Calculated properties

According to RPBE, the (010) surface of TiVO4 (Cmmm) (13.0 Å film) has an electronic density of states near the Fermi level (within about 0.2 eV) of 0.357 states/eV per atom, a spin polarisation near the Fermi level of 99.98 % and a maximum spin magnetic moment on a single atom of 1.073 μ_B.
At the PBE0@PBE level, the (110) monoclinic SnSi3 surface (#12) (7.7 Å film, hydrogen-capped) shows a theoretical electronic band gap of 2.89 eV.
At the PBE+D3(BJ) level, a 2D sheet of monoclinic HfSnSe4 (#12) (1 layer) shows a mean nearest-neighbour (NN) spacing of 2.689 angstrom, a separation of the outermost nuclei along the surface normal of 3.205 angstrom, a lattice parameter a of 3.714 angstrom and a lattice parameter b of 6.694 angstrom.
At the DFT-LDA level, a 2D sheet of Ge2Sb4SeSTe6 (remark: doubtful) shows a valence band maximum below the vacuum level of 4.63 eV.
According to SCAN, the (010) orthorhombic SiSn surface (#44) (11.1 Å film, hydrogen-capped) has a conduction band minimum below the vacuum level of 3.82 eV.
At the PBE+D3(BJ) level, orthorhombic InGa2N3 (#36) shows a theoretical electronic band gap of 1.06 eV.
At the DFT (PBEsol) level, the (11-20) surface of NaTaO3 (R3c) (5.5 Å film) shows a mean nearest-neighbour (NN) spacing of 1.975 angstrom, a distance between the top and bottom atomic planes of the slab of 4.256 angstrom and a closest atom–atom distance of 1.795 angstrom.
According to r2SCAN meta-GGA, a 2D sheet of Hf2SSe2Te has a valence band maximum below the vacuum level of 5.28 eV.
At the DFT (PBEsol) level, Zr2Ti3N5 (C2/m) shows a formation energy per atom of -1.90 eV per atom.
According to DFT (PBE), the (010) surface of PtNiSn2 (Pnnm) (10.6 Å film) has a specific surface energy of 0.94 J m⁻².
At the DFT (PBEsol) level, a neutral missing Zn atom (v_{Zn}) in rhombohedral HgZnTe2 (#160) (under +2.4% of biaxial strain in the (0001) plane ({111} on the underlying cubic axes), 28-atom cell, from the pure elements) shows an E_form of 1.99 eV.
At the DFT-LDA level, orthorhombic WSi2 (#69) shows an electronic density of states near the Fermi level (within about 0.4 eV) of 0.139 states/eV per atom.
At the DFT (PBE) level, the (110) tetragonal CuAl surface (#123) (10.3 Å film) shows a WF of 4.51 eV.
According to DFT (PBE), the (110) monoclinic Na2CoFeF6 surface (#12) (8.9 Å film) has a specific surface energy of 0.47 J m⁻².
At the DFT (PBE) level, a 2D sheet of WSTe shows a lattice parameter a of 3.366 angstrom, a mean nearest-neighbour (NN) spacing of 2.538 angstrom, a separation of the outermost nuclei along the surface normal of 3.394 angstrom and an average bond length from W to its 6 closest atoms of 2.585 angstrom.
At the r2SCAN meta-GGA level, Ga2Al2GeO8 (C2/m) shows a formation energy per atom of -2.50 eV per atom.